Simulation summary

ruthenium monoaluminide (RuAl) in No. 221 (one-dimensional strain normal to (100), laterally clamped) was studied in r2SCAN (remark: run without spin, though a magnetic state lies lower at the highest stress; past the first instability in r2SCAN), where its shortest Ru-Al distance (among the unstrained crystal's neighbours, at the highest stress) equals 2.8 Å and its longest Ru-Al distance (among the unstrained crystal's neighbours, at the highest stress) equals 2.80 Å.